{"compound": "(11-20) BeHgMgS3 surface", "space_group": "P3m1, trigonal", "system": "slab thickness = 7.7 Å", "method": "DFT-r2SCAN", "surface energy [J/m²]": 0.26}
{"compound": "(100) orthorhombic NbSrO3 surface", "system": "slab thickness = 11.3 Å", "method": "DFT-r2SCAN", "surface energy [J/m²]": 1.44}
{"compound": "(10-11) SnCu2P2 surface", "space_group": "P-3m1, trigonal", "system": "slab thickness = 8.8 Å", "method": "r²SCAN+D3(BJ)", "surface energy [J/m²]": 0.81}
{"compound": "(001) gallium tantalate surface", "space_group": "C2/m, monoclinic", "system": "slab thickness = 12.8 Å", "method": "PET-MAD-S 1.6+D3(BJ) (machine-learned potential)", "surface energy [J/m²]": 0.73}
{"compound": "(100) Be2RaP2 surface", "space_group": "I4/mmm, tetragonal", "system": "slab thickness = 11.3 Å", "method": "r²SCAN+D3(BJ)-ATM", "surface energy [J/m²]": 0.93}
{"compound": "(110) Al4V5 surface", "space_group": "I4/mmm, tetragonal", "system": "slab thickness = 12.2 Å", "method": "DFT-PBEsol", "surface energy [J/m²]": 1.87}
{"compound": "CoPtCu", "space_group": "I4mm", "system": "(100) surface, 6.7 Å film", "method": "DFT-r2SCAN", "surface energy [J/m²]": 2.07}
{"compound": "(001) Hf3Se4 surface", "space_group": "C2/m, monoclinic", "system": "slab thickness = 11.8 Å", "method": "PET-OMat-S (machine-learned potential)", "surface energy [J/m²]": 1.19}
{"compound": "(010) CoZrSi surface", "space_group": "P21/m, monoclinic", "system": "slab thickness = 7.5 Å", "method": "DFT-r2SCAN", "surface energy [J/m²]": 2.54}
{"compound": "(311) Ag3Te surface", "space_group": "Pm-3m, cubic", "system": "slab thickness = 7.7 Å", "method": "PET-MAD-S 1.6 (machine-learned potential)", "surface energy [J/m²]": 0.29}
{"compound": "(101) Ru5TaTi4 surface", "space_group": "P4/mmm, tetragonal", "system": "slab thickness = 12.0 Å", "method": "MACE-MPA-0 (machine-learned potential)", "surface energy [J/m²]": 2.71}
{"compound": "(001) tin monosulfide surface", "space_group": "P4/nmm, tetragonal", "system": "slab thickness = 11.8 Å", "method": "DFT-r2SCAN", "surface energy [J/m²]": 0.06}
{"compound": "(10-10) AlZn3Ca2 surface", "space_group": "P63/mmc, hexagonal", "system": "slab thickness = 4.8 Å", "method": "PET-OMat-S (machine-learned potential)", "surface energy [J/m²]": 0.61}
{"compound": "(110) Bi2Sr3O surface", "space_group": "Cmcm, orthorhombic", "system": "slab thickness = 11.3 Å", "method": "DFT-HSE06", "remark": "doubtful: it includes the strain energy of another functional's geometry", "surface energy [J/m²]": 0.55}
{"compound": "(11-20) BiInTe2 surface", "space_group": "R3m, rhombohedral", "system": "slab thickness = 8.8 Å", "method": "SevenNet-0 (machine-learned potential)", "surface energy [J/m²]": 0.18}
{"compound": "(11-20) BiInNi3 surface", "space_group": "P-6m2, hexagonal", "system": "slab thickness = 4.3 Å", "method": "PET-OMat-S (machine-learned potential)", "surface energy [J/m²]": 0.67}
{"compound": "(001) Al6Ni2Co3Rh surface", "space_group": "C2/m, monoclinic", "system": "slab thickness = 12.2 Å", "method": "DFT-HSE06", "remark": "doubtful: it includes the strain energy of another functional's geometry", "surface energy [J/m²]": 2.03}
{"compound": "BaSr2Fe2O6", "space_group": "I4/mmm", "system": "(101) surface, 11.3 Å film", "method": "DFT (LDA)", "remark": "not the ground state; doubtful: it includes the strain energy of another functional's geometry", "surface energy [J/m²]": 1.11}
{"compound": "(11-20) SnAuAs surface", "space_group": "P3m1, trigonal", "system": "slab thickness = 9.8 Å", "method": "optB88-vdW", "remark": "doubtful: it includes the strain energy of another functional's geometry", "surface energy [J/m²]": 0.66}
{"compound": "(010) CdCu2SiS3Se surface", "space_group": "Cm, monoclinic", "system": "slab thickness = 15.5 Å", "method": "r²SCAN-L", "remark": "doubtful: it includes the strain energy of another functional's geometry", "surface energy [J/m²]": 0.53}
{"compound": "ScZnIn2", "space_group": "Cmcm", "system": "(001) surface, 9.9 Å film", "method": "DFT-PBEsol", "surface energy [J/m²]": 0.94}
{"compound": "(001) Au4Si surface", "space_group": "C2221, orthorhombic", "system": "slab thickness = 3.9 Å", "method": "DFT (LDA)", "remark": "doubtful: it includes the strain energy of another functional's geometry", "surface energy [J/m²]": 1.58}
{"compound": "(010) orthorhombic silver indium selenide surface", "system": "slab thickness = 4.3 Å", "method": "optB86b-vdW", "remark": "doubtful: it includes the strain energy of another functional's geometry", "surface energy [J/m²]": 0.39}
{"compound": "(010) LiRb2As surface", "space_group": "Cmcm, orthorhombic", "system": "slab thickness = 8.2 Å", "method": "PET-MAD-S 1.6+D3(BJ) (machine-learned potential)", "surface energy [J/m²]": 0.46}